First-principles data

PET-OMat-S (machine-learned potential) predicts that InBNAs in P3m1 has a C11 of 200.2 GPa, a C12 of 57.13 GPa, a C13 of 61.74 GPa, a C33 of 191.9 GPa and a C44 of -42.23 GPa.

revPBE gives a two-dimensional crystal of WSSe (uniaxial strain ε_yy = +3%, y in-plane and ⊥ shortest lattice vector) an effective mass of electrons of 0.33 m₀.

DFT (PBEsol) predicts that PbGeSi in Imma has a formation enthalpy of 0.3 eV/atom.

PET-OMAD-S (machine-learned potential) predicts that TiNbRu2 in Pmma (+1% biaxial strain in the (001) plane) has a mean atomic volume of 15 Å3/atom.